| formula | space group | case | method | result |
|---|---|---|---|---|
| Li₂AgPd | Fm3̄m | - | RPBE | Poisson's ratio (Voigt–Reuss–Hill average) 0.363 |
| SnSe | - | sheet, +2.25% biaxial strain in its plane | HSEsol | valence band maximum below the vacuum level 5.02 eV |